formula & space group & method & lattice parameter a [angstrom] & lab value \\
\hline
B2 YCd & Pm-3m & GGA-PBEsol & 3.690 & a = 3.719 Å (CsCl type, 298 K) \\